Q: What does EAM (force field) give for Ti2Pd3Ag (space group P4/mmm)?
A: The average volume per atom is 16.4 Å3/atom.

Task: estimate the PBEsol result for ordered HgSe0.5Te0.5(1 0 0) surface (space group #31) (film thickness 6.7 Å).
Answer: surface energy 0.20 J m⁻²

Task: estimate the r2SCAN+D3(BJ) result for W3ReSe7Te (space group #6).
Answer: a-axis length 5.768 Å, cell parameter along the b axis 3.321 Å, c 13.23 Å and conventional-cell β 90.53 °

Task: estimate the HLE16 result for a neutral Hg interstitial in Cd5Hg3Se6Te2 (space group P1) (32-atom cell).
Answer: calculated widest DOS gap near the Fermi level E_F 0.343 eV and calculated energy gap between occupied and unoccupied states 0.165 eV